Computed values

SiGe (space group R-3m), As substituting for Ge (next to 4 Ge), 1 in 16 | PW91 (remark: doubtful: it includes the strain energy of another functional's geometry) | ΔE_sub: 0.50 eV
ordered WSe1.75Te0.25 (space group P3m1), I incorporated on the Se sublattice (I_Se) (site 2 of 7), substitution level 1/28 | PET-OMat-S+D3(BJ) (machine-learned potential) | ΔE_sub: 1.32 eV
Y3AlN4 (space group R-3m), Ge incorporated on the N sublattice (Ge_N) (next to 6 Y), substitution level 1/16 | DFT (PBEsol) | lattice parameter a: 3.362 Å | cell parameter along the c axis: 32.81 Å | average distance from the dopant site to its 6 nearest neighbors: 2.605 Å | volume change per atom: 4.457 %
CdCl2-type CoCl2, ultrathin sheet, N = 2 layers | rev-vdW-DF2 | ionization potential (IP): 6.39 eV
(010) ordered Na0.5Li0.5O4Cl surface (space group Amm2), film 10.2 angstroms in thickness | HSE06@PBE | theoretical lowest direct band-gap energy E_dir: 7.393 eV
Ti2GeO6 (space group C2) | HSE06 hybrid DFT | theoretical VBM–CBM gap: 5.54 eV
(111) Mn3Ge surface (space group Pm-3m), film 6.2 angstroms in thickness | DFT (PBEsol) | E_vac − E_F: 4.75 eV
(100) CoNiSi4 surface (space group C2/m), film 18.5 angstroms in thickness | DFT (PBE) | electronic DOS in a window of about ±0.2 eV centered on the Fermi energy: 0.196 states/eV per atom
HfB2, (11-20) slab, film thickness ~8 Å | WC | E_vac − E_F: 4.29 eV
In2O3 (space group C2/m) | DFT (PBE) | formation energy per atom: -1.47 eV atom⁻¹ [observed: In2O3 (Ia-3): formation enthalpy = -930.9 kJ/mol (298 K)]
(11-20) HgGaAlO4 surface (space group R3m), film 7.8 angstroms in thickness | DFT (PBEsol) | theoretical lowest direct band-gap energy E_dir: 1.290 eV
(010) ZrPtSi surface (space group Pnma), film 3.9 angstroms in thickness | DFT (PBE) | E_vac − E_F: 4.30 eV